{"formula": "amorphous InGaZnO4 (a-InGaZnO4)", "case": "Zn atom (bonded to 4 O; 3.92 Å from the defect) at an O vacancy holding one H (charge -1; as H on metal; the missing O was bonded to 1 In, 1 Ga and 1 Zn; nearest metals Zn at 2.0 Å, In at 2.1 Å, Ga at 2.2 Å, Ga at 2.6 Å and Ga at 2.9 Å)", "xc": "r2SCAN", "remark": "such values missed their lab check; a learned potential made the glass; it may ionize in a larger cell; metals trap two of the electrons, and in HSE06 such forms are almost never as stable as charge +1", "C_Q (e²qQ/h) of ⁶⁷Zn [MHz]": -20.3, "asymmetry parameter η of the electric field gradient tensor": 0.28}
{"formula": "amorphous Ga-Zn-O with Ga:Zn = 1:2", "case": "Zn atom (bonded to 4 O at 1.91 to 2.07 Å), defect-free, quenched sample 2", "xc": "r²SCAN with semicore states", "remark": "such values missed their lab check; a learned potential made the glass", "C_Q (e²qQ/h) of ⁶⁷Zn [MHz]": -20.5}
{"formula": "amorphous In-Zn-O with In:Zn = 1:3", "case": "Zn atom (bonded to 4 O at 1.96 to 2.10 Å) (the lower in coupling of 2 such), defect-free, quenched sample 4", "xc": "r²SCAN with semicore states", "remark": "such values missed their lab check; a learned potential made the glass", "C_Q (e²qQ/h) of ⁶⁷Zn [MHz]": 16.0}